When Ti substituting for Zr in Zr4NbC4 (I4/m) (1 in 16) is calculated with HISS, the density of electronic states g(E) within roughly 0.4 eV on either side of the Fermi level is 0.349 states/eV per atom.